compound, symmetry, system, theory, min. optical phonon freq. at Γ (imag. as negative) [1/cm]
ordered In0.8Ga0.2As, "Imm2, orthorhombic", [100] axis strained uniaxially by -1%, r2SCAN, 47.06